{"compound": "Ga-doped m-Hf0.5Zr0.5O2 (P21/c), 6.25 cat% Ga, with 1.56% compensating O vacancies", "system": "epitaxial constraint: polar phase (001), biaxial strain +2%, orientation of lowest energy for this phase, 1 SQS, Hf15Zr15Ga2O63", "method": "DFT-PBEsol", "remark": "not checked against measurements", "direction-averaged clamped-strain static permittivity": 19.3, "clamped static ε⊥ with the long axis and the twofold axis in-plane": 21.6, "tr(ε∞)/3": 5.05, "ε_min^S (static, smallest principal value)": 16.4, "intermediate principal value of the clamped static dielectric tensor": 19.6, "largest principal static dielectric constant at fixed strain": 21.7}
{"compound": "P42/nmc-phase ZrO2 with 6.25% Gd and 3.12% Ce cation substitution, compensated by vacancies on 1.56% of the O sites", "system": "zero pressure, one Zr29Gd2CeO63 SQS", "method": "hybrid DFT (HSE06)", "remark": "the same calculation in r2SCAN+rVV10 missed its lab check", "direction-averaged clamped-strain static permittivity": 44.5, "ε_min^S (static, smallest principal value)": 22.8, "intermediate principal value of the clamped static dielectric tensor": 53.6, "largest principal static dielectric constant at fixed strain": 57.2}
{"compound": "polar orthorhombic (Pca21) HfO2 with Al on 12.5% of the cation sites and compensating vacancies on 3.12% of the O sites", "system": "(001) film at +2% biaxial strain, one quasi-random Hf28Al4O62 cell", "method": "r2SCAN+rVV10", "remark": "not checked against measurements; a more distorted form of the stress-free polar phase is lower", "direction-averaged clamped-strain static permittivity": 25.0, "static dielectric constant normal to the film at fixed strain": 28.0, "tr(ε∞)/3": 4.47, "εa at fixed strain (static, long axis)": 19.9, "εb at fixed strain (static)": 27.0, "low-frequency dielectric constant along [001], the polar axis, at constant strain": 28.0}
{"compound": "P42/nmc-phase HfO2 with 3.12% La and 3.12% Gd cation substitution, compensated by vacancies on 1.56% of the O sites", "system": "zero pressure, one Hf30LaGdO63 SQS", "method": "DFT-PBEsol", "remark": "the same calculation in r2SCAN+rVV10 missed its lab check; the tetragonal cell is distorted, and is tetragonal only on average", "direction-averaged clamped-strain static permittivity": 31.3, "ε_min^S (static, smallest principal value)": 22.9, "intermediate principal value of the clamped static dielectric tensor": 34.3, "largest principal static dielectric constant at fixed strain": 36.7}